We ran DFT (LDA) on Mn2Rh4AlSi (manganese rhodium aluminum silicide) [P4/mmm, no. 123] (remark: doubtful: it includes the strain energy of another functional's geometry) and found that its formation energy referenced to the Fm-3m phases of MnRh2Al and MnRh2Si is -24.38 meV per atom.